Calculated properties

LaFe2Al in R-3m was studied in GGA-PBEsol, where its energy of formation equals -0.12 eV/atom. Within GGA-PBEsol, MgCd4S2Se3 in Imm2 (-1.5% (001) biaxial strain) is found to have a lowest optical phonon at the zone centre (negative if imaginary) of 33.90 cm⁻¹. CaAlBiO in P63mc was studied in PET-MAD-S 1.6+D3(BJ) (machine-learned potential), where its elastic constant C44 equals 30.64 GPa, its Poisson's ratio (Hill average) equals 0.253, its longitudinal speed of sound in a polycrystal equals 4.275 km/s, its transverse speed of sound in a polycrystal equals 2.459 km/s and its elastic Debye temperature equals 290.3 K. Ta2NiAl3 in P6_3/mmc was studied in PET-OMat-S (machine-learned potential), where its energy of formation equals -0.46 eV/atom.